DFT results

## ScFe4Al8 in I4/mmm, tetragonal
r2SCAN meta-GGA results
dν/dP of the highest-wavenumber mode: 5.3 cm-1/GPa
Grüneisen parameter γi of the highest-wavenumber mode: 1.56
minimum Grüneisen coefficient of vibrational modes with wavenumbers of at least 50 cm-1: 0.89
volumetric elastic modulus: 121 GPa

## La3Ru8B6 in Fmmm
r2SCAN meta-GGA results
remark: In frozen waves, with the same functional and other k-points, the mode nearest to the one at 38i cm⁻¹ lies at 5, so that frequency is doubtful
dν/dP of the highest-wavenumber mode: 5.2 cm-1/GPa
Grüneisen parameter γi of the highest-wavenumber mode: 1.63
minimum Grüneisen coefficient of vibrational modes with wavenumbers of at least 50 cm-1: -2.1
volumetric elastic modulus: 197 GPa

## manganese(II) perrhenate in C2/m, monoclinic
r²SCAN+U+rVV10 results
dν/dP of the highest-wavenumber mode: -0.7 cm-1/GPa
Grüneisen parameter γi of the highest-wavenumber mode: -0.01
minimum Grüneisen coefficient of vibrational modes with wavenumbers of at least 50 cm-1: -0.41
volumetric elastic modulus: 16 GPa

## Ba4TeSe3 in Pmmm
r²SCAN+rVV10 results
dν/dP of the highest-wavenumber mode: 6.9 cm-1/GPa
Grüneisen parameter γi of the highest-wavenumber mode: 1.90
minimum Grüneisen coefficient of vibrational modes with wavenumbers of at least 50 cm-1: -0.4
volumetric elastic modulus: 38 GPa